Computed values

## HgInAsSe (space group R3m)
r2SCAN+rVV10 results
average phonon wavenumber: 124 1/cm
Debye temperature from the mean phonon frequency: 238 K
largest frequency gap in the phonon band structure: 17 1/cm
vibrational zero-point energy: 23.1 meV per atom
mass-specific isochoric heat capacity at 298 K: 0.204 kJ/(kg K)

## ordered MgSe₀.₈S₀.₂ (space group Immm, No. 71)
r2SCAN results
magnesium phonon band centre: 205 1/cm
selenium phonon band centre: 136 1/cm
sulfur phonon band centre: 207 1/cm

## InSe₃ (space group P1, No. 1)
r2SCAN+rVV10 results
indium phonon band centre: 118 1/cm
selenium phonon band centre: 135 1/cm

## ordered CdSnSb₀.₅As₁.₅ (space group C2, No. 5)
r2SCAN+rVV10 results
cadmium phonon band centre: 98 1/cm
tin phonon band centre: 131 1/cm
antimony phonon band centre: 124 1/cm
arsenic phonon band centre: 165 1/cm

## Ni₂LaSi (space group R3̄m, No. 166)
r2SCAN results
lanthanum phonon band centre: 89 1/cm
nickel phonon band centre: 178 1/cm
silicon phonon band centre: 284 1/cm

## Ba2ZnSbAs (space group P21/m)
r2SCAN+rVV10 results
barium phonon band centre: 80 1/cm
zinc phonon band centre: 134 1/cm
antimony phonon band centre: 90 1/cm
arsenic phonon band centre: 141 1/cm

## MgFeSe₂O₈ (space group I4̄m2, No. 119)
r2SCAN+U results
magnesium phonon band centre: 212 1/cm
iron phonon band centre: 169 1/cm
selenium phonon band centre: 341 1/cm
oxygen phonon band centre: 446 1/cm

## CaF2 (space group P42/mnm)
r2SCAN results
calcium phonon band centre: 236 1/cm
fluorine phonon band centre: 248 1/cm

## delafossite LuAgO2 (space group R-3m)
r2SCAN results
silver phonon band centre: 103 1/cm
lutetium phonon band centre: 131 1/cm
oxygen phonon band centre: 429 1/cm

## AgSnO(PO4) (space group C2/c)
r2SCAN results
silver phonon band centre: 91 1/cm
tin phonon band centre: 204 1/cm
phosphorus phonon band centre: 628 1/cm
oxygen phonon band centre: 490 1/cm

## SnInSbSe (space group R3m, No. 160)
r2SCAN+rVV10 results
indium phonon band centre: 103 1/cm
tin phonon band centre: 98 1/cm
antimony phonon band centre: 113 1/cm
selenium phonon band centre: 114 1/cm

## NaInGe2O6 (space group C2/c)
r2SCAN results
sodium phonon band centre: 168 1/cm
indium phonon band centre: 176 1/cm
germanium phonon band centre: 300 1/cm
oxygen phonon band centre: 464 1/cm

## Ga₂CaBa₂P₄ (space group C2/m, No. 12)
r2SCAN+rVV10 results
barium phonon band centre: 82 1/cm
calcium phonon band centre: 184 1/cm
gallium phonon band centre: 157 1/cm
phosphorus phonon band centre: 238 1/cm

## RbAlF4 (space group Pmmn)
r2SCAN results
rubidium phonon band centre: 84 1/cm
aluminum phonon band centre: 458 1/cm
fluorine phonon band centre: 320 1/cm

## SnNiLa₂O₆ (space group P2₁/c, No. 14)
r2SCAN+U results
lanthanum phonon band centre: 131 1/cm
nickel phonon band centre: 215 1/cm
tin phonon band centre: 221 1/cm
oxygen phonon band centre: 391 1/cm

## Sr2BN2F (space group Pnma)
r2SCAN results
strontium phonon band centre: 135 1/cm
boron phonon band centre: 783 1/cm
nitrogen phonon band centre: 486 1/cm
fluorine phonon band centre: 242 1/cm